Simulation summary

monoclinic MgZnGe₂O₆ (C2/c, no. 15), using the MgZnSi₂O₆ cell parameters by DFT-PBEsol -> effective mass of electrons 0.33 m_e
trigonal ScAl₃B₂N₆ (P3m1, no. 156), at 16 gigapascals by DFT-PBE -> effective mass of electrons 1.82 m_e